Relaxed structures from a DFT study of Mo on Zn's site in MgZn3Se4 (P-43m)

They can include metastable forms and reference structures, such as a clean host or a free molecule. Learned potentials proposed many of the starting structures, and made any amorphous part.

A periodic cell (Mg12MoSe48Zn35, atomic moments summing to 1.7 μB), relaxed in r2SCAN:
96
Lattice="5.7376 11.4751 5.7376 5.7376 5.7376 -11.4751 -5.7376 11.4751 -5.7376" pbc="T T T"
Zn 0.01 14.377 -14.332
Se 4.257 12.923 -12.912
Se 1.477 15.787 -12.947
Se 4.273 24.434 -12.936
Zn 2.862 14.357 -11.485
Mg -0.017 17.224 -11.469
Zn 2.881 20.104 -11.472
Mg 5.743 11.447 -11.448
Se 4.265 9.979 -9.975
Se 1.478 12.945 -10.029
Se -1.475 15.746 -10.012
Se 4.27 15.746 -10.011
Se 1.469 18.693 -10.017
Se 4.274 21.498 -10.006
Se 7.208 24.437 -9.993
Mo 5.748 8.409 -8.603
Zn 2.862 11.472 -8.611
Zn 5.734 14.34 -8.61
Zn 0.025 14.352 -8.643
Zn 2.866 17.213 -8.621
Zn 5.73 20.08 -8.613
Zn 8.596 22.948 -8.599
Zn 2.862 22.963 -8.615
Se -1.42 12.938 -7.261
Se 1.445 10.024 -7.207
Se 7.209 9.988 -7.238
Se 4.271 12.937 -7.215
Se 1.477 15.743 -7.22
Se 7.207 15.744 -7.207
Se 4.267 18.678 -7.218
Se 10.007 18.683 -7.202
Se 1.47 21.486 -7.215
Se 7.195 21.481 -7.207
Se 4.271 24.433 -7.216
Se 4.112 7.204 -7.08
Mg 5.735 11.458 -5.756
Zn -2.764 14.393 -5.823
Mg 0.02 17.222 -5.751
Zn 2.874 20.082 -5.753
Zn -2.87 8.609 -5.74
Mg -5.716 11.48 -5.75
Mg -0.005 11.488 -5.732
Zn 2.873 14.336 -5.75
Zn 8.621 14.37 -5.723
Mg 5.734 17.212 -5.743
Zn 8.594 20.089 -5.741
Mg 5.731 22.957 -5.744
Zn 2.771 8.661 -5.647
Se -4.103 12.932 -4.392
Se -1.45 9.99 -4.268
Se 4.266 10.022 -4.255
Se 7.203 12.946 -4.288
Se 1.471 12.952 -4.267
Se 4.265 15.741 -4.276
Se -1.441 15.767 -4.272
Se 10.014 15.783 -4.252
Se 1.476 18.689 -4.278
Se 7.191 18.684 -4.27
Se 4.269 21.482 -4.279
Se 1.418 7.197 -4.224
Zn 2.86 5.741 -2.874
Zn 5.734 8.603 -2.871
Zn -2.811 11.481 -2.872
Zn 2.861 11.482 -2.858
Zn 5.727 14.334 -2.878
Zn 0.014 14.361 -2.865
Zn -2.858 17.219 -2.867
Zn 2.867 17.214 -2.878
Zn 8.558 17.207 -2.852
Zn 0 20.079 -2.879
Zn 5.724 20.082 -2.866
Zn 2.869 22.953 -2.882
Zn -0.029 8.592 -2.825
Se 1.47 4.274 -1.477
Se 4.269 7.203 -1.474
Se 1.463 10.005 -1.462
Se 4.264 12.944 -1.464
Se -1.447 12.96 -1.46
Se 7.181 15.726 -1.462
Se 1.472 15.76 -1.463
Se 4.264 18.679 -1.469
Se 1.475 21.48 -1.48
Zn 2.865 8.6 -0.006
Mg 0.009 11.479 0.009
Mg 5.736 11.47 -0.002
Zn 2.865 14.35 -0.003
Zn 8.603 14.339 -0.003
Mg 0.007 17.233 0.007
Mg 5.724 17.211 0.005
Se 1.47 7.203 1.469
Se 4.266 10.003 1.464
Se 1.474 12.949 1.473
Se 7.2 12.945 1.465
Se 4.259 15.746 1.476
Zn 2.87 11.471 2.871
Zn 5.733 14.343 2.865

A periodic cell (Mg12MoSe48Zn35, charge -1, atomic moments summing to 3.9 μB), relaxed in r2SCAN:
96
Lattice="5.7376 11.4751 5.7376 5.7376 5.7376 -11.4751 -5.7376 11.4751 -5.7376" pbc="T T T"
Zn 2.861 11.482 -14.318
Zn 0.003 14.367 -14.326
Se 4.27 12.931 -12.911
Se 1.479 15.759 -12.934
Se 4.293 18.679 -12.918
Mg -0.009 11.483 -11.467
Zn 2.859 14.339 -11.473
Mg -0.022 17.236 -11.493
Mg 5.75 17.203 -11.461
Mg 5.739 22.963 -11.457
Mg 5.749 5.773 -11.422
Mg 5.726 11.435 -11.423
Zn 2.906 20.103 -11.448
Se 4.098 10.094 -10.08
Se 7.218 12.935 -9.993
Se 1.431 12.982 -10.012
Se 4.273 15.735 -10.001
Se -1.479 15.756 -9.998
Se 1.476 18.683 -10.013
Se 7.21 18.673 -9.986
Se 4.293 21.502 -9.969
Se 7.208 24.434 -9.99
Zn -0.001 8.602 -8.594
Mo 5.738 8.627 -8.626
Zn -2.86 11.481 -8.588
Zn 2.812 11.499 -8.604
Zn 5.735 14.323 -8.597
Zn -0.012 14.369 -8.617
Zn 2.865 17.208 -8.616
Zn 8.617 17.207 -8.583
Zn 5.728 20.079 -8.6
Zn 2.865 22.964 -8.601
Se 1.452 10.005 -7.188
Se -1.429 12.946 -7.226
Se 4.26 12.932 -7.2
Se 1.472 15.748 -7.204
Se 7.202 15.737 -7.197
Se 4.267 18.669 -7.204
Se 9.999 18.685 -7.182
Se 1.466 21.483 -7.204
Se 7.166 21.491 -7.223
Se 4.26 24.436 -7.193
Se 4.132 7.131 -7.124
Se 7.354 10.095 -7.118
Mg 5.754 11.448 -5.754
Zn 2.854 2.875 -5.716
Mg -0.012 5.738 -5.715
Zn -2.868 8.623 -5.724
Zn 2.83 8.583 -5.709
Mg -0.011 11.469 -5.724
Zn -2.821 14.335 -5.739
Zn 2.866 14.334 -5.738
Zn 8.613 14.352 -5.713
Mg 0.015 17.22 -5.733
Mg 5.728 17.2 -5.727
Zn 2.873 20.079 -5.741
Zn 8.556 20.092 -5.749
Se -1.432 9.971 -4.252
Se 4.261 10.002 -4.269
Se -4.112 12.862 -4.336
Se 1.466 12.941 -4.261
Se 7.192 12.951 -4.259
Se 4.254 15.736 -4.257
Se -1.443 15.759 -4.264
Se 1.475 18.693 -4.262
Se 7.182 18.669 -4.264
Se 4.264 21.48 -4.264
Se 1.439 7.186 -4.221
Se 9.997 15.758 -4.243
Zn 2.856 5.725 -2.853
Zn 5.738 8.603 -2.882
Zn -2.82 11.458 -2.862
Zn 2.861 11.456 -2.867
Zn -0.003 14.345 -2.861
Zn 5.716 14.325 -2.855
Zn 2.863 17.211 -2.858
Zn -0.005 2.876 -2.836
Zn -0.012 8.572 -2.835
Zn -2.818 17.238 -2.842
Zn 8.557 17.19 -2.833
Zn 0.03 20.113 -2.85
Se 4.277 7.204 -1.466
Se 1.469 9.992 -1.458
Se 4.248 12.931 -1.454
Se 1.466 15.748 -1.453
Se 4.259 18.679 -1.455
Se 1.475 21.504 -1.452
Se 1.476 4.26 -1.441
Se 7.152 15.71 -1.442
Se -1.425 18.73 -1.447
Zn 2.87 8.593 0.007
Mg 5.738 11.476 0.008
Zn 2.862 14.345 0.016
Se 4.273 10.006 1.475
Se 7.196 12.943 1.49
Se 4.256 15.743 1.492

A periodic cell (Mg12MoSe48Zn35, charge +1, atomic moments summing to 2.5 μB), relaxed in r2SCAN:
96
Lattice="5.7376 11.4751 5.7376 5.7376 5.7376 -11.4751 -5.7376 11.4751 -5.7376" pbc="T T T"
Se 1.532 18.719 -15.656
Se 4.258 12.941 -12.941
Se 1.459 15.743 -12.938
Mg 5.718 11.48 -11.474
Zn 2.862 14.343 -11.473
Mg -0.002 17.248 -11.505
Mg 5.741 5.783 -11.427
Zn 2.99 20.006 -11.391
Se 4.098 10.016 -10.078
Se 7.207 12.923 -10
Se 1.433 12.973 -10.006
Se 4.274 15.736 -10.013
Se -1.478 15.781 -10.03
Se 1.474 18.674 -10.01
Se 4.294 21.5 -9.982
Se 7.206 24.433 -9.999
Mo 5.73 8.754 -8.627
Zn 2.775 11.538 -8.561
Zn 5.735 14.345 -8.613
Zn -0.014 14.398 -8.607
Zn 2.873 17.201 -8.613
Zn 0.011 20.077 -8.607
Zn 5.73 20.07 -8.606
Zn 8.598 22.947 -8.612
Zn 2.859 22.959 -8.605
Zn 5.724 25.82 -8.612
Se 4.23 7.264 -7.265
Se 1.425 10.02 -7.203
Se 4.283 12.921 -7.213
Se -1.48 12.965 -7.213
Se 1.484 15.743 -7.203
Se 7.2 15.743 -7.213
Se 4.258 18.681 -7.215
Se 10.012 18.682 -7.198
Se 1.464 21.487 -7.214
Se 7.168 21.501 -7.23
Se 4.257 24.431 -7.21
Se 7.355 9.974 -7.141
Zn -2.821 14.405 -5.766
Mg 5.709 17.198 -5.752
Zn 8.491 20.016 -5.832
Zn 2.815 8.678 -5.698
Mg -0.03 11.499 -5.722
Mg 5.764 11.467 -5.739
Zn 2.881 14.33 -5.742
Zn 8.598 14.355 -5.745
Mg 0.039 17.232 -5.733
Zn 2.863 20.085 -5.749
Mg 5.717 22.961 -5.738
Se 1.476 7.202 -4.276
Se -1.463 9.995 -4.26
Se 4.287 10.013 -4.276
Se 1.478 12.939 -4.273
Se 7.21 12.948 -4.279
Se 4.26 15.737 -4.27
Se -1.427 15.75 -4.263
Se 10.004 15.755 -4.273
Se 1.477 18.709 -4.253
Se 7.154 18.685 -4.279
Se 4.249 21.499 -4.273
Zn 2.878 5.751 -2.855
Zn 0.006 8.591 -2.862
Zn 2.872 11.474 -2.869
Zn 0.049 14.35 -2.853
Zn 5.728 14.341 -2.876
Zn 2.867 17.219 -2.876
Zn 8.543 17.191 -2.928
Zn -2.785 17.258 -2.898
Zn 5.691 20.093 -2.872
Zn 2.851 22.965 -2.876
Zn -2.794 11.421 -2.794
Zn 0.019 20.117 -2.848
Se 1.456 4.28 -1.46
Se 4.288 7.203 -1.466
Se 1.489 9.985 -1.472
Se 4.272 12.94 -1.472
Se 1.485 15.755 -1.456
Se 7.199 15.75 -1.475
Se -1.448 18.702 -1.453
Se 4.257 18.686 -1.463
Se -1.403 12.926 -1.45
Se 1.466 21.525 -1.433
Zn 2.883 8.591 0.001
Mg 0.055 11.452 0.025
Mg 5.735 11.472 0.001
Zn 2.879 14.336 -0.002
Zn 8.597 14.345 -0.002
Mg 0.015 17.218 0.009
Mg 5.727 17.214 -0.004
Zn 2.857 20.084 -0.001
Se 4.272 9.999 1.473
Se 1.489 12.948 1.486
Se 7.196 12.958 1.467
Se 4.266 15.749 1.472
Zn 2.88 11.463 2.871
Zn 5.726 14.351 2.862

A periodic cell (Mg6MoSe24Zn17, charge -1, atomic moments summing to 3.9 μB), relaxed in r2SCAN with forces of up to 0.16 eV/Å left:
48
Lattice="-5.7376 -5.7376 5.7376 -5.7376 5.7376 5.7376 -5.7376 0 -11.4751" pbc="T T T"
Mg -5.785 0.043 -11.398
Se -7.402 1.357 -7.107
Zn -8.53 -2.888 -5.763
Mg -5.752 0.014 -5.783
Zn -8.706 2.847 -5.721
Se -9.782 -4.423 -4.389
Se -7.184 -1.463 -4.272
Se -10.054 1.431 -4.237
Mo -11.51 -3.03 -2.989
Zn -8.598 -0.012 -2.851
Zn -2.894 -0.039 -2.858
Zn -5.724 2.824 -2.906
Zn -11.491 2.851 -2.871
Se -7.189 -4.295 -1.461
Se -4.291 -1.493 -1.451
Se -12.925 1.429 -1.505
Se -7.193 1.475 -1.467
Se -10.004 4.259 -1.486
Se -9.928 -1.455 -1.432
Zn -8.593 -2.876 -0.001
Mg -11.464 -0.047 -0.031
Mg -5.772 -0.023 0.01
Zn -8.629 2.853 -0.012
Se -12.915 -1.551 1.427
Se -9.99 -4.307 1.453
Se -7.221 -1.481 1.504
Se -1.513 -1.483 1.495
Se -4.314 1.434 1.479
Se -10.028 1.457 1.463
Se -7.23 4.242 1.475
Zn -5.804 -2.898 2.92
Zn -14.255 -0.082 2.856
Zn -2.959 -0.069 2.91
Zn -8.627 0.001 2.873
Zn -5.753 2.848 2.882
Zn -11.492 2.856 2.863
Se -10.057 -1.473 4.232
Se -7.28 -4.291 4.3
Se -4.331 -1.539 4.323
Se -7.227 1.457 4.28
Se -4.359 4.273 4.301
Zn -8.692 -2.863 5.74
Mg -11.488 -0.025 5.753
Mg -5.79 -0.045 5.781
Zn -8.621 2.848 5.758
Se -7.401 -1.389 7.147
Se -10.078 1.493 7.22
Zn -8.704 0.006 8.63

A periodic cell (Mg6MoSe24Zn17, charge +3, net moment 1 μB), relaxed in HSE06 with forces of up to 0.13 eV/Å left:
48
Lattice="-5.7376 -5.7376 5.7376 -5.7376 5.7376 5.7376 -5.7376 0 -11.4751" pbc="T T T"
Se -7.202 1.53 -7.287
Zn -8.502 -2.732 -5.855
Mg -5.662 -0.02 -5.697
Zn -8.714 3.004 -5.624
Se -7.187 -1.467 -4.273
Se -10.024 1.459 -4.286
Se -12.924 4.242 -4.285
Se -10.019 -4.198 -4.177
Se -12.947 -1.523 -4.182
Zn -8.491 0.113 -2.978
Mo -11.48 -2.854 -2.862
Zn -2.87 -0.033 -2.868
Zn -11.474 2.871 -2.871
Zn -5.731 2.865 -2.819
Se -10.009 -1.52 -1.552
Se -7.181 -4.246 -1.479
Se -4.262 -1.47 -1.465
Se -12.928 1.463 -1.454
Se -7.213 1.468 -1.451
Se -10.028 4.242 -1.453
Mg -5.731 -0.01 -0.02
Mg -0.077 -0.016 -0.037
Zn -8.603 2.859 0.024
Zn -8.491 -3.004 0.134
Mg -11.517 0.031 0.062
Se -10.024 -4.265 1.504
Se -12.938 -1.463 1.498
Se -7.204 -1.448 1.454
Se -9.989 1.44 1.458
Se -4.294 1.492 1.478
Se -7.216 4.266 1.465
Zn -2.956 -0.097 2.712
Zn -5.746 -2.873 2.816
Zn -8.607 -0.018 2.868
Zn -11.406 2.86 2.861
Zn -5.807 2.861 2.874
Zn -14.259 -0.096 3.026
Se -7.189 -4.264 4.233
Se -4.28 -1.463 4.241
Se -10.012 -1.446 4.282
Se -7.224 1.439 4.278
Se -4.297 4.273 4.274
Zn -8.725 -3.004 5.599
Mg -5.702 0.028 5.678
Zn -8.609 2.859 5.711
Mg -11.486 -0.011 5.758
Se -10.001 1.468 7.186
Zn -8.725 0.113 8.717

A periodic cell (Mg6MoSe24Zn17, charge +2, net moment 2 μB), relaxed in HSE06:
48
Lattice="-5.7376 -5.7376 5.7376 -5.7376 5.7376 5.7376 -5.7376 0 -11.4751" pbc="T T T"
Se -7.204 1.491 -7.227
Zn -8.545 -2.78 -5.802
Mg -5.68 -0.018 -5.711
Zn -8.672 2.957 -5.673
Se -7.189 -1.464 -4.273
Se -10.014 1.467 -4.281
Se -10.019 -4.24 -4.241
Se -12.943 -1.49 -4.246
Mo -11.482 -2.858 -2.864
Zn -2.87 -0.023 -2.87
Zn -8.53 0.071 -2.943
Zn -11.476 2.873 -2.869
Zn -5.734 2.866 -2.835
Se -7.185 -4.26 -1.473
Se -10.011 -1.489 -1.491
Se -4.267 -1.467 -1.464
Se -12.939 1.469 -1.456
Se -7.212 1.464 -1.455
Se -10.017 4.25 -1.459
Mg -11.506 0.03 0.042
Mg -5.736 -0.01 -0.011
Mg -0.059 -0.016 -0.024
Zn -8.604 2.861 0.019
Zn -8.537 -2.959 0.078
Se -10.018 -4.267 1.491
Se -12.939 -1.46 1.485
Se -7.209 -1.459 1.456
Se -9.999 1.451 1.464
Se -4.291 1.477 1.472
Se -7.21 4.269 1.464
Zn -5.742 -2.873 2.834
Zn -2.927 -0.063 2.766
Zn -8.607 -0.012 2.868
Zn -11.434 2.865 2.868
Zn -5.779 2.865 2.868
Zn -14.288 -0.061 2.97
Se -7.196 -4.267 4.245
Se -10.007 -1.457 4.281
Se -4.277 -1.46 4.255
Se -7.215 1.451 4.272
Se -4.292 4.275 4.274
Zn -8.678 -2.959 5.656
Mg -11.48 -0.01 5.75
Mg -5.711 0.03 5.697
Zn -8.61 2.86 5.716
Se -10.002 1.464 7.191
Se -7.199 4.249 7.196
Zn -8.685 0.071 8.68

A periodic cell (Mg6MoSe24Zn17, charge +1, net moment 3 μB), relaxed in HSE06:
48
Lattice="-5.7376 -5.7376 5.7376 -5.7376 5.7376 5.7376 -5.7376 0 -11.4751" pbc="T T T"
Se -7.213 -1.452 -9.991
Se -10.028 -1.482 -7.173
Se -7.337 1.495 -7.206
Zn -8.504 -2.814 -5.79
Mg -5.714 0.046 -5.783
Mg -11.501 -5.692 -5.691
Mg -11.503 -0.03 -5.706
Zn -8.712 2.924 -5.686
Se -9.875 -4.246 -4.267
Se -7.141 -1.44 -4.303
Se -10.038 1.447 -4.258
Mo -11.478 -2.899 -2.873
Zn -8.522 0.043 -2.933
Zn -2.869 -0.011 -2.869
Zn -11.476 2.881 -2.869
Se -7.145 -4.273 -1.474
Se -9.904 -1.499 -1.514
Se -4.265 -1.469 -1.468
Se -12.915 1.449 -1.479
Se -7.199 1.483 -1.474
Se -10.002 4.285 -1.483
Zn -8.521 -2.928 0.036
Mg -11.453 -0.031 -0.03
Mg -5.754 -0.014 -0.022
Zn -8.61 2.874 -0.003
Se -12.924 -1.485 1.439
Se -9.999 1.442 1.436
Se -9.996 -4.268 1.456
Se -7.2 -1.461 1.474
Se -4.331 1.464 1.473
Se -7.213 4.267 1.468
Zn -2.965 -0.044 2.825
Zn -11.43 2.866 2.844
Zn -11.46 -2.876 2.859
Zn -5.755 -2.873 2.878
Zn -14.247 -0.046 2.915
Zn -8.608 0 2.868
Zn -5.784 2.865 2.891
Se -7.218 -4.267 4.282
Se -10.017 -1.461 4.263
Se -7.216 1.443 4.301
Se -4.339 4.298 4.303
Zn -8.694 -2.925 5.7
Zn -8.604 2.875 5.739
Mg -11.463 -0.014 5.761
Se -10.018 1.487 7.211
Se -7.319 -1.492 7.253
Zn -8.697 0.049 8.672

A periodic cell (Mg6MoSe24Zn17, net moment 2 μB), relaxed in HSE06 with forces of up to 0.13 eV/Å left:
48
Lattice="-5.7376 -5.7376 5.7376 -5.7376 5.7376 5.7376 -5.7376 0 -11.4751" pbc="T T T"
Se -7.202 -1.419 -9.999
Se -7.346 1.463 -7.095
Zn -8.511 -2.822 -5.817
Mg -11.481 -0.029 -5.702
Mg -5.745 0.028 -5.729
Zn -8.699 2.909 -5.662
Se -9.861 -4.282 -4.392
Se -7.178 -1.454 -4.268
Se -12.936 -1.504 -4.231
Se -10.047 1.461 -4.234
Mo -11.476 -3.081 -2.881
Zn -14.343 -0.009 -2.866
Zn -8.612 -0.011 -2.867
Zn -2.87 -0.003 -2.867
Zn -11.474 2.905 -2.87
Zn -5.731 2.857 -2.867
Se -7.188 -4.264 -1.457
Se -10.023 -1.503 -1.506
Se -4.272 -1.465 -1.462
Se -12.902 1.463 -1.505
Se -7.217 1.467 -1.471
Se -10.014 4.321 -1.474
Zn -8.599 -2.85 -0.005
Mg -11.475 -0.029 -0.032
Mg -5.748 0 -0.007
Zn -8.62 2.884 -0.014
Se -10.017 1.456 1.437
Se -9.995 -4.263 1.462
Se -12.924 -1.477 1.467
Se -7.205 -1.458 1.472
Se -4.291 1.471 1.459
Se -7.208 4.272 1.465
Zn -5.745 -2.878 2.868
Zn -14.294 0.003 2.863
Zn -8.609 0.012 2.869
Zn -2.918 0.004 2.877
Zn -11.461 2.861 2.86
Zn -5.754 2.859 2.876
Se -7.219 -4.261 4.277
Se -10.013 -1.456 4.268
Se -4.292 -1.472 4.274
Se -7.2 1.454 4.301
Se -4.301 4.279 4.269
Mg -5.736 -5.713 5.73
Zn -8.62 -2.852 5.742
Mg -11.471 0.001 5.748
Zn -8.595 2.885 5.751
Se -9.999 1.468 7.21

A periodic cell (Mg6MoSe24Zn17, net moment 4 μB), relaxed in HSE06 with forces of up to 0.18 eV/Å left:
48
Lattice="-5.7376 -5.7376 5.7376 -5.7376 5.7376 5.7376 -5.7376 0 -11.4751" pbc="T T T"
Se -7.204 -1.417 -9.991
Se -10.009 -1.469 -7.198
Se -7.366 1.474 -7.071
Zn -8.487 -2.827 -5.837
Mg -5.739 0.042 -5.73
Zn -8.725 2.91 -5.641
Se -9.844 -4.27 -4.413
Se -7.176 -1.458 -4.275
Se -10.057 1.431 -4.221
Mo -11.477 -3.024 -2.876
Zn -8.598 -0.026 -2.855
Zn -2.87 -0.017 -2.869
Zn -11.474 2.899 -2.871
Zn -5.746 2.859 -2.885
Se -7.177 -4.264 -1.452
Se -4.27 -1.468 -1.457
Se -12.892 1.433 -1.519
Se -7.215 1.476 -1.475
Se -10.012 4.323 -1.483
Se -9.922 -1.514 -1.396
Mg -11.455 -0.032 -0.015
Mg -5.755 -0.002 -0.01
Zn -8.621 2.888 -0.018
Zn -8.538 -2.879 0.062
Se -10.01 1.472 1.448
Se -9.991 -4.269 1.479
Se -12.943 -1.471 1.462
Se -7.173 -1.452 1.511
Se -4.302 1.472 1.451
Se -7.209 4.267 1.46
Zn -5.73 -2.878 2.886
Zn -14.294 0.022 2.865
Zn -8.609 0.018 2.869
Zn -2.918 0.022 2.873
Zn -11.461 2.866 2.865
Zn -5.754 2.863 2.872
Se -10.044 -1.451 4.23
Se -7.224 -4.269 4.258
Se -7.206 1.47 4.292
Se -4.305 4.279 4.276
Mg -5.743 -5.696 5.732
Zn -8.679 -2.882 5.673
Mg -11.465 -0.001 5.751
Mg -5.761 -0.034 5.756
Zn -8.595 2.887 5.755
Se -7.297 -1.519 7.137
Se -10 1.475 7.214
Zn -8.618 -0.026 8.597

A periodic cell (Mg6MoSe24Zn17, charge -1, net moment 5 μB), relaxed in HSE06 with forces of up to 0.13 eV/Å left:
48
Lattice="-5.7376 -5.7376 5.7376 -5.7376 5.7376 5.7376 -5.7376 0 -11.4751" pbc="T T T"
Se -7.229 -1.445 -9.981
Se -10.048 -1.496 -7.141
Se -7.328 1.407 -7.139
Mg -5.743 0.041 -5.776
Mg -11.49 -5.694 -5.678
Zn -8.568 -2.879 -5.72
Mg -11.504 -0.016 -5.68
Zn -8.664 2.856 -5.738
Se -9.889 -4.343 -4.32
Se -7.168 -1.445 -4.271
Se -10.034 1.467 -4.234
Zn -5.746 -2.859 -2.859
Mo -11.483 -2.842 -2.881
Zn -8.569 0.02 -2.862
Zn -2.877 0 -2.859
Zn -11.484 2.879 -2.859
Se -7.194 -4.273 -1.457
Se -12.931 1.467 -1.484
Se -7.166 1.513 -1.473
Se -10.001 4.291 -1.473
Se -4.283 -1.453 -1.445
Se -9.878 -1.388 -1.392
Zn -8.565 -2.841 0.02
Mg -11.467 -0.019 -0.037
Mg -5.758 0.012 0.01
Zn -8.618 2.876 -0.008
Se -9.984 -4.277 1.447
Se -12.92 -1.503 1.426
Se -7.189 -1.44 1.52
Se -10.031 1.484 1.462
Se -4.298 1.461 1.48
Se -7.213 4.282 1.467
Zn -11.452 -2.864 2.825
Zn -14.292 -0.031 2.843
Zn -5.777 -2.858 2.934
Zn -8.618 0.041 2.88
Zn -2.928 -0.023 2.919
Zn -5.748 2.877 2.878
Se -10.045 -1.438 4.24
Se -7.245 -4.274 4.31
Se -7.204 1.485 4.295
Se -4.329 4.291 4.293
Zn -8.669 -2.843 5.737
Mg -11.475 0.013 5.752
Zn -8.614 2.88 5.766
Se -7.366 -1.377 7.144
Se -10.066 1.517 7.228
Zn -8.668 0.028 8.623

A periodic cell (Mg6MoSe24Zn17, charge -2, net moment 4 μB), relaxed in HSE06 with forces of up to 0.19 eV/Å left:
48
Lattice="-5.7376 -5.7376 5.7376 -5.7376 5.7376 5.7376 -5.7376 0 -11.4751" pbc="T T T"
Se -7.216 -1.453 -9.989
Se -7.476 1.339 -7.19
Mg -5.622 0.234 -5.899
Zn -8.64 2.913 -5.783
Mg -11.444 -5.68 -5.653
Zn -8.549 -2.847 -5.704
Mg -11.502 -0.038 -5.66
Se -7.073 -1.373 -4.383
Se -9.902 -4.277 -4.275
Se -10.036 1.533 -4.306
Se -12.911 -1.512 -4.17
Se -4.199 1.404 -4.123
Zn -8.455 0.148 -3.012
Zn -5.753 -2.823 -2.898
Zn -11.461 2.88 -2.839
Zn -2.857 -0.04 -2.741
Mo -11.351 -2.935 -2.42
Se -9.729 -1.149 -1.468
Se -12.931 1.482 -1.475
Se -7.117 1.556 -1.469
Se -9.951 4.284 -1.498
Se -4.306 -1.488 -1.386
Zn -9.425 -3.579 -0.769
Mg -11.406 0.002 -0.072
Zn -8.613 2.86 0
Mg -5.854 -0.049 0.057
Se -12.833 -1.528 1.38
Se -7.298 -1.539 1.447
Se -4.329 1.47 1.434
Se -10.001 1.48 1.493
Se -7.212 4.28 1.501
Zn -14.228 -0.052 2.771
Zn -3.028 -0.083 2.836
Zn -8.522 -0.013 2.845
Zn -11.356 -2.835 2.88
Zn -5.849 -2.806 2.88
Zn -5.739 2.866 2.889
Se -12.89 1.429 4.217
Se -4.334 -1.525 4.331
Se -9.98 -1.394 4.318
Se -7.188 1.476 4.325
Se -7.204 -4.268 4.362
Zn -8.597 -2.816 5.798
Mg -11.495 0.032 5.774
Zn -8.623 2.846 5.785
Se -10.048 1.488 7.267
Zn -8.589 0.001 8.591
Se -10.052 -1.408 10.005

A periodic cell (Mg6MoSe24Zn17, charge +4), relaxed in HSE06:
48
Lattice="-5.7376 -5.7376 5.7376 -5.7376 5.7376 5.7376 -5.7376 0 -11.4751" pbc="T T T"
Se -7.134 1.562 -7.285
Zn -8.433 -2.674 -5.91
Mg -5.625 -0.048 -5.668
Zn -8.776 3.062 -5.574
Se -7.177 -1.476 -4.257
Se -10.026 1.449 -4.281
Se -12.92 4.23 -4.282
Se -10.092 -4.165 -4.177
Se -12.891 -1.547 -4.172
Zn -8.419 0.173 -3.019
Mo -11.482 -2.85 -2.862
Zn -2.869 -0.043 -2.869
Zn -11.473 2.862 -2.874
Zn -5.724 2.863 -2.805
Se -10.065 -1.546 -1.557
Se -7.184 -4.233 -1.491
Se -4.259 -1.462 -1.456
Se -12.921 1.454 -1.462
Se -10.033 4.229 -1.457
Se -7.202 1.475 -1.43
Mg -0.116 -0.045 -0.067
Mg -5.722 -0.008 -0.014
Zn -8.604 2.858 0.035
Mg -11.527 0.056 0.085
Zn -8.436 -3.051 0.193
Se -10.027 -4.261 1.515
Se -12.919 -1.474 1.492
Se -7.195 -1.435 1.456
Se -9.983 1.44 1.463
Se -4.293 1.504 1.489
Se -7.219 4.275 1.455
Zn -3.025 -0.165 2.647
Zn -5.751 -2.873 2.802
Zn -8.607 -0.02 2.868
Zn -11.378 2.859 2.871
Zn -5.836 2.859 2.863
Zn -14.184 -0.17 3.094
Se -7.187 -4.26 4.222
Se -4.295 -1.472 4.248
Se -10.022 -1.433 4.28
Se -7.229 1.439 4.274
Se -4.309 4.264 4.258
Zn -8.785 -3.054 5.537
Mg -5.691 0.053 5.656
Zn -8.609 2.858 5.701
Mg -11.495 -0.007 5.752
Se -10.014 1.476 7.166
Zn -8.8 0.175 8.761

A periodic cell (Mg6MoSe24Zn17, charge -4, net moment 2 μB), relaxed in HSE06:
48
Lattice="-5.7376 -5.7376 5.7376 -5.7376 5.7376 5.7376 -5.7376 0 -11.4751" pbc="T T T"
Se -7.213 1.549 -7.321
Mg -5.856 0.017 -5.858
Zn -8.632 2.863 -5.813
Mg -11.562 -5.431 -5.561
Mg -11.444 -0.297 -5.547
Zn -9.598 -2.201 -5.011
Se -7.208 -1.433 -4.279
Se -10.003 1.474 -4.293
Se -9.706 -4.58 -4.175
Mo -11.499 -2.844 -3.44
Zn -2.862 -0.064 -3.041
Zn -5.776 -2.873 -2.917
Zn -8.627 -0.016 -2.851
Zn -11.552 2.758 -2.877
Zn -14.433 0.24 -2.585
Se -10.076 -1.511 -1.563
Se -4.238 -1.49 -1.524
Se -7.139 1.476 -1.521
Se -10.028 4.19 -1.419
Se -12.991 1.671 -1.276
Zn -8.657 -2.833 -0.103
Mg -11.518 0.001 -0.13
Mg -5.676 0.018 -0.045
Zn -8.588 2.791 -0.019
Se -10.03 -4.321 1.333
Se -12.853 -1.552 1.407
Se -7.262 -1.395 1.352
Se -10.032 1.435 1.434
Se -4.281 1.538 1.381
Se -7.142 4.194 1.385
Zn -11.341 -2.837 2.831
Zn -5.824 -2.806 2.775
Zn -2.883 0.07 2.793
Zn -8.635 -0.004 2.905
Zn -5.677 2.851 2.922
Zn -14.181 -0.202 3.003
Se -7.23 -4.352 4.016
Se -4.331 -1.393 4.06
Se -9.892 -1.554 4.26
Se -12.858 1.433 4.335
Se -7.119 1.385 4.297
Se -4.403 4.362 4.394
Mg -11.316 -0.086 5.702
Zn -8.538 2.816 5.711
Zn -7.632 -3.495 6.439
Se -10.053 1.536 7.179
Se -7.198 4.258 7.17
Se -7.578 -1.125 7.301
